compound & space group & functional & unscreened Drude ħω_p [eV] & minimum Drude plasma frequency over polarization directions [eV] & lowest plasmon energy [eV] & LSPR quality factor −ε′/ε″ (λ = 633 nm) & solar absorptivity of the opaque material [%] & daylight transmission at 10 nm thickness [%] \\
\hline
Y3MgIr3Zn2 & Amm2 & r2SCAN & 3.51 & 3.29 & 13.96 & 0.16 & 40 & 21 \\